formula & theory & remark & energy of formation per atom [eV per atom] \\
\hline
a-Te-Se-As-Si (16.7 at.% Se, 16 at.% As and 8 at.% Si, balance Te) & r2SCAN+D3 & a learned potential made the glass & 0.0254 \\
a-Te-As-Si-Se (39 at.% As, 11.5 at.% Si and 8.4 at.% Se, balance Te) & r2SCAN+D3 & a learned potential made the glass & 0.0505 \\
amorphous As60S33.2Se6.8 & r2SCAN+D3 & a learned potential made the glass & 0.0129 \\
amorphous Ge16.5Se70.1S13.4 & r2SCAN+D3 & a learned potential made the glass & -0.0608 \\
a-Si-Y-Ta-O (cation ratio Si:Y:Ta = 39:39:22) & r2SCAN & a learned potential made the glass & -3.271 \\
amorphous As28Ge12Te45.6Se14.4 & r2SCAN+D3 & a learned potential made the glass & 0.0403 \\
a-Si-Al-Sc-O (cation ratio Si:Al:Sc = 72:17:11) & r2SCAN & a learned potential made the glass & -3.004 \\
a-Ge-Te-As-Se (28.1 at.% Te, 27 at.% As and 13.9 at.% Se, balance Ge) & r2SCAN+D3 & a learned potential made the glass & 0.0388 \\
a-Te-As (41 at.% As, balance Te) & r2SCAN+D3 & a learned potential made the glass & 0.110 \\
a-As-Se-Te-Ge-Si (22.4 at.% Se, 21.6 at.% Te, 18 at.% Ge and 11 at.% Si, balance As) & r2SCAN+D3 & a learned potential made the glass & -0.0383 \\
a-As-Te-Ga (42 at.% Te and 13 at.% Ga, balance As) & r2SCAN+D3 & a learned potential made the glass & 0.00106 \\
a-Si-Mg-Ta-O (cation ratio Si:Mg:Ta = 42:38:20) & r2SCAN & a learned potential made the glass & -2.93 \\